Crystal, Space group, Case, Functional, Remark, Result
monoclinic HfO2, P21/c, "sulfur on the oxygen site (SO), on the O site with 3 Hf neighbours at a mean 2.08 Å, net spin 0 μB at charge 0 and 1 μB at charge -1", DD-r²SCAN, from an extrapolated curve; such values missed their lab check, "relaxation energy in charge state -1, from the equilibrium geometry of charge state 0 0.77 eV; Huang–Rhys S of the final charge state -1 after a vertical transition at the geometry of charge state 0 21"
quartz (SiO2), P3221, "selenium on the oxygen site (SeO), net spin 2 μB at charge +2 and 1 μB at charge +1, in a metastable form at charge +2", DFT-HSE06, such values missed their lab check, "relaxation energy in charge state +1, from the equilibrium geometry of charge state +2 1.76 eV"
c-Si, -, "defect pair of gold on a lattice site and carbon on a lattice site (AuSi–CSi), net spin 0 μB at charge +1 and 1 μB at charge 0", DD-r²SCAN, such values missed their lab check, "relaxation energy in charge state +1, from the equilibrium geometry of charge state 0 0.09 eV; Huang–Rhys S of the final charge state +1 after a vertical transition at the geometry of charge state 0 4.5; ħω_eff, charge state q = +1, along the +1/0 configuration coordinate 20 meV; relaxation energy in charge state 0, from the equilibrium geometry of charge state +1 0.10 eV; Huang–Rhys S of the final charge state 0 after a vertical transition at the geometry of charge state +1 4.7; ħω_eff, charge state q = 0, along the +1/0 configuration coordinate 21 meV"
Ge-I, -, "defect pair of tin on a lattice site and the hydrogen interstitial (Sn(Ge)–H(i)), net spin 0 μB at charge +1 and 1 μB at charge 0, in a metastable form at charge +1", HISS, one charge is never the lowest (negative U); the pair isn't bound at some charges; one charge would lose its carrier to a band; such values missed their lab check, "relaxation energy in charge state +1, from the equilibrium geometry of charge state 0 0.09 eV; Huang–Rhys S of the final charge state +1 after a vertical transition at the geometry of charge state 0 8.3; ħω_eff, charge state q = +1, along the +1/0 configuration coordinate 11 meV; relaxation energy in charge state 0, from the equilibrium geometry of charge state +1 0.13 eV; Huang–Rhys S of the final charge state 0 after a vertical transition at the geometry of charge state +1 9.8; ħω_eff, charge state q = 0, along the +1/0 configuration coordinate 13 meV"